Crystal; Theory; Energy from the start [eV]
Si: the Si(001) surface with 2 Ge, 1 Sb and 1 Si added, structure 5fcd54; DFT-r2SCAN; -0.05
HfO2: monoclinic HfO2 with 2 Ti and 2 H added, and 2 Hf removed, structure 3f9179; PBEsol; -0.79